Computed values

Within r2SCAN, trigonal CsRbHf4Zr4N10 (P-3m1) is found to have a Wulff shape elongation of 1, a Wulff shape flatness of 8.92, a Wulff area fraction of the main facet family of 78 %, a Wulff-averaged surface energy of 0.29 J/m² and a Wulff crystal sphericity of 0.44. Within r2SCAN, triclinic NaV6O15 (P-1) is found to have a Wulff shape elongation of 1.19, a Wulff shape flatness of 2.04, a Wulff area fraction of the main facet family of 45 %, a Wulff-averaged surface energy of 0.40 J/m², a formation energy of a 5 nm nanoparticle of -2.471 eV/atom and a Wulff crystal sphericity of 0.80.